{"formula": "In2Ga2AlP5", "sg": "R3m", "case": "(11-20) surface, 7.9 Å film", "xc": "LDA", "remark": "doubtful: it includes the strain energy of another functional's geometry", "surface energy σ [J m-2]": 0.8}